DFT results

Formula & Symmetry & Theory & Remark & Bulk modulus [GPa] & measured \\
\hline
Hf$_{3}$Se$_{8}$Sn & P-3m1 & PBE+D3(BJ) & - & 35 & - \\
Cd$_{6}$S$_{5}$Se & P3m1 & MACE-MPA-0 (machine-learned potential) & - & 49 & - \\
NbTaTe$_{8}$ & P422 & RPBE & - & 28 & - \\
GaB3Sb2P2 & Cmm2 & MACE-MPA-0 (machine-learned potential) & doubtful: it relaxed to a cell whose proportions differ from the given one's by over 8% & 103 & - \\
zinc-blende GaP & - & LDA & - & 90 & bulk modulus = 88.7 GPa (zincblende) \\
CuNi$_{3}$ & Pm-3m & MACE-MPA-0 (machine-learned potential) & - & 181 & - \\
S$_{2}$SeTeZn$_{4}$ & Amm2 & PET-MAD-S 1.6 (machine-learned potential) & - & 62 & - \\
InO$_{8}$V$_{2}$Y & I-4 & PBEsol & - & 157 & - \\
Ge$_{2}$Si$_{3}$Sn$_{5}$ & R3m & GFN1-xTB (tight binding) & - & 46 & - \\
AlAsPdTi & Pmn2$_{1}$ & PET-OMat-S (machine-learned potential) & - & 105 & - \\
WMoSe4 & P-6m2 & GFN1-xTB (tight binding) & - & 49 & - \\
O$_{3}$Sc$_{4}$Se$_{3}$ & R32 & PBE & - & 103 & - \\